Calculated properties

Compound & Case & Method & Remark & Result \\
\hline
amorphous In-Ga oxide (In:Ga = 1:5) & Ga atom (bonded to 4 O at 1.82 to 1.90 Å) (the highest in coupling of 3 such), defect-free, quenched sample 8 & r2SCAN & such values missed their lab check; a learned potential made the glass & quadrupole coupling C_Q of ⁷¹Ga 21.5 MHz; field-gradient asymmetry η 0.88 \\
Ga$_2$O$_3$ in the amorphous state & Ga atom (bonded to 4 O at 1.83 to 1.92 Å) (the lower in coupling of 2 such), sample 6, generated by quenching, no defect introduced & r2SCAN & such values missed their lab check; a learned potential made the glass; the sign means little, as η is near 1 & quadrupole coupling C_Q of ⁷¹Ga -18.3 MHz; field-gradient asymmetry η 0.91 \\
Ga-Zn-O in the amorphous phase (Ga:Zn at. ratio 5:1) & Ga atom (bonded to 4 O; 3.59 Å from the defect) at interstitial H (charge -1; as H on metal; nearest metals Zn at 1.7 Å, Ga at 1.7 Å, Zn at 2.5 Å, Ga at 2.9 Å and Ga at 3.1 Å) & LAK on r2SCAN geometries & such values missed their lab check; a learned potential made the glass; usually not the lowest form at this charge & quadrupole coupling C_Q of ⁷¹Ga 19.8 MHz \\
amorphous In-Ga-Zn oxide (In:Ga:Zn = 1:4:1) & Ga atom (bonded to 4 O; 3.45 Å from the defect) at interstitial H (charge -1; as a hydroxyl; nearest metals Ga at 2.4 Å, Ga at 2.5 Å, In at 2.5 Å, Ga at 3.3 Å and Ga at 3.5 Å) & r2SCAN & such values missed their lab check; a learned potential made the glass; the structure isn't a minimum in HSE06; metals trap two of the electrons, and in HSE06 such forms are almost never as stable as charge +1; includes a lasting rearrangement of the glass & quadrupole coupling C_Q of ⁷¹Ga 7.0 MHz; field-gradient asymmetry η 0.77 \\